DFT-r2SCAN gives the (032) surface of Fe13Si2 in P-1 a surface energy of 2.37 J/m2.

DFT-r2SCAN predicts that intermetallic Cs$_{2}$ZnSn in Cmcm, no. 63 has a ΔE$_{f}$ of -0.26 eV atom⁻¹.

DFT-r2SCAN gives the titanium tungsten nitride TiWN$_{2}$ in P4$_{1}$, no. 76 a G-modulus of 275 GPa and a Young's modulus of 656 GPa.

DFT-r2SCAN gives FeNi3 in I4/mmm a crystal density of 8.88 g cm⁻³, a ΔE vs. competing phases of 32 meV/atom, an E$_{coh}$ per atom of 4.75 eV atom⁻¹ and a total density of states (TDOS) at E$_{F}$ of 0.98 per eV per atom.

DFT-r2SCAN predicts that the niobium nitride Nb$_{5}$N$_{2}$ in R$\bar{3}$m, no. 166 has a V/N of 14.4 A^3/atom.

r2SCAN+U gives the nickel platinum oxide Ni$_{2}$PtO$_{4}$ in P4$_{1}$22, no. 91 (remark: not an altermagnet) a current spin polarization along the optimal direction of 0.00 %, a largest altermagnetic band splitting of 0.00 eV and a mean altermagnetic band splitting of 0.000 eV.

r2SCAN+rVV10 predicts that the zirconium ruthenium fluoride ZrRuF$_{8}$ in C2/c, no. 15 has a ΔE$_{f}$ of -2.96 eV atom⁻¹.

r2SCAN+rVV10 predicts that Cd2AlAsS2 in Imm2 has a G-modulus of 23 GPa and a Young's modulus of 62 GPa.

r2SCAN+rVV10 predicts that fluorite-type lead(II) fluoride has a ΔE$_{f}$ of -2.58 eV atom⁻¹. As measured, PbF2 (Fm-3m) has a formation enthalpy of -675.99 kJ/mol (beta, 298.15 K).

DFT-r2SCAN gives Fe4AlGeO8 in P21 a magnetization M of 1.21 Bohr magnetons per atom.

r2SCAN+rVV10 gives the lanthanum cobalt antimonide La$_{2}$CoSb$_{3}$ in P4/nmm, no. 129 (remark: the magnetic order is undecided) a largest atom-resolved magnetic moment of 1.40 Bohr magnetons, a saturation magnetisation μ_0M_s of 0.07 T, a magnitude of the spin polarisation P at the Fermi energy of 14 % and an energy by which FM order is favored over the best competing order of 0.0 meV per magnetic atom.

DFT-HSE06 predicts that B$_{5}$O$_{3}$N$_{3}$ in Cc, no. 9 has a calculated smallest valence-to-conduction band separation at the same k-point of 5.91 eV.

DFT-r2SCAN predicts that the zirconium ruthenium silicide Zr$_{4}$RuSi$_{4}$ in C2/m, no. 12 has a ΔE$_{f}$ of -0.97 eV atom⁻¹.

r2SCAN+rVV10 predicts that the manganese niobium selenide MnNb$_{3}$Se$_{8}$ in R3m, no. 160 has a V/N of 21.8 A^3/atom.

DFT-r2SCAN predicts that the tungsten silicide WSi$_{3}$ in I4/mmm, no. 139 has a V/N of 14.4 A^3/atom.

a learned potential, quasi-harmonic to first order, on a structure that the potential relaxed and DFT didn't gives BeSiN$_{2}$ (beryllium silicon nitride) in Pmc2$_{1}$, no. 26 a MLIP-predicted CLTE at room temperature, averaged over the three axes of 3.0 ×10⁻⁶ K⁻¹, a linear thermal expansivity α averaged over 300–1000 K with a machine-learned force field of 5.4 ×10⁻⁶ K⁻¹, an average Grüneisen parameter at room temperature from a machine-learning potential of 0.86, a (∂P/∂T)_V at room temperature from a machine-learned interatomic potential of 2.15 MPa/K, a MLIP-predicted coefficient of thermal expansion α$_{a}$ at room temperature of 2.6 ×10⁻⁶ K⁻¹ and a MLIP-predicted axial thermal expansion coefficient α$_{b}$ at room temperature of 3.5 ×10⁻⁶ K⁻¹.

DFT-r2SCAN gives Pd3Tl in P63/mmc a magnetization M of 0.00 Bohr magnetons per atom.

DFT-HSE06 predicts that Cu2Fe2TeSe3 in C2, No. 5 has a calculated bandgap energy of 1.15 eV.

DFT-r2SCAN gives the dysprosium manganese silicide Dy$_{2}$MnSi in Pmma, no. 51 (remark: 4f moments left out) a largest atom-resolved magnetic moment of 3.56 Bohr magnetons, a saturation magnetisation μ_0M_s of 0.00 T, a magnitude of the spin polarisation P at the Fermi energy of 0.00 % and an energy by which FM order is favored over the best competing order of -77.5 meV per magnetic atom.

DFT-r2SCAN gives Ca$_{2}$SnPF$_{3}$ in P$\bar{3}$m1, no. 164 a ΔE$_{f}$ of -2.88 eV atom⁻¹.

DFT-r2SCAN predicts that Dy1 Fe4 Si2 in Pnnm, No. 58 has a ΔE$_{f}$ of -0.40 eV atom⁻¹.

DFT-r2SCAN predicts that a (01$\bar{1}$2)-oriented surface of BaZnO$_{2}$ (barium zincate) in P3$_{1}$21, no. 152 has an ionization energy of 4.48 eV.

DFT-r2SCAN predicts that the strontium lanthanum arsenide Sr$_{3}$La$_{2}$As$_{4}$ in P2$_{1}$/m, no. 11 has a crystal density of 4.98 g cm⁻³, a ΔE vs. competing phases of 44 meV/atom and an E$_{coh}$ per atom of 4.28 eV atom⁻¹.

DFT-r2SCAN gives Y$_{2}$Re$_{3}$Mn$_{3}$Al$_{2}$B$_{2}$ in Cm, no. 8 a calculated bandgap energy of 0.00 eV.

DFT-r2SCAN gives Ba3RuP3 in C2/m (remark: the magnetic order is undecided) a magnetization M of 0.00 Bohr magnetons per atom.

r2SCAN+U predicts that the zirconium molybdenum oxide ZrMoO$_{4}$ in I4$_{1}$/amd, no. 141 has an E(trial's own order) − E(lowest order found, collinear or not) of 0.0 meV per magnetic atom, an energy lowering due to spin noncollinearity with the structure frozen of 0.0 meV per magnetic atom, a stabilisation energy of non-collinear magnetic order with respect to the lowest-energy collinear order of 0.0 meV per magnetic atom, a noncoplanar stabilization energy relative to the most stable coplanar or collinear spin configuration of 0.0 meV per magnetic atom, an energy of the FM state above the lowest magnetic order (collinear or noncollinear) of 0.0 meV per magnetic atom and a magnetisation with non-collinear order allowed of 0.37 T.

DFT-HSE06 gives the calcium palladium iridium fluoride Ca$_{2}$PdIrF$_{8}$ in P$\bar{1}$, no. 2 a V/N of 15.1 A^3/atom.

r2SCAN+rVV10 gives MoSi$_{2}$O$_{7}$ in P2$_{1}$, no. 4 a ΔE$_{f}$ of -2.65 eV atom⁻¹.

r2SCAN+rVV10 gives the indium ruthenium molybdenum selenide In$_{2}$RuMoSe$_{6}$ in P1, no. 1 a crystal density of 6.13 g cm⁻³, a ΔE vs. competing phases of 60 meV/atom and an E$_{coh}$ per atom of 4.01 eV atom⁻¹.

DFT-r2SCAN predicts that intermetallic Ta$_{2}$RuAu in P4/nmm, no. 129 has a V/N of 16.8 A^3/atom.

DFT-r2SCAN predicts that AlGe3N5 in Pna21 has a V/N of 12.2 A^3/atom.

DFT-r2SCAN gives the niobium iron cobalt antimonide Nb$_{8}$Fe$_{7}$CoSb$_{8}$ in F$\bar{4}$3m, no. 216 a magnetization M of 0.00 Bohr magnetons per atom.